Computed values

formula & space group & system & theory & remark & result \\
\hline
Nb & #229 & [110]–[001] shear strain: +5.4% & HSE06 hybrid DFT & - & electronic density of states near the Fermi level (within about 0.2 eV) 1.255 states/eV per atom; average v$_{F}$ 6.605 10⁵ m/s \\
intermetallic CrPt$_{6}$Tl & #123 & - & revTPSS & - & electronic density of states near the Fermi level (within about 0.2 eV) 1.017 states/eV per atom; spin polarization near the Fermi level 39.71 %; highest spin magnetic moment among all atomic sites 2.552 Bohr magnetons \\
tantalum nickel boride TaNiB & #63 & under an applied pressure of 4 GPa & optB88-vdW & - & electronic density of states near the Fermi level (within about 0.2 eV) 0.339 states/eV per atom \\
intermetallic La$_{2}$Au$_{2}$CuPt$_{3}$ & #8 & under biaxial strain of +2.4% in the (001) plane, other dimensions fixed & DFT (PBEsol) & doubtful & electronic density of states near the Fermi level (within about 0.2 eV) 0.363 states/eV per atom \\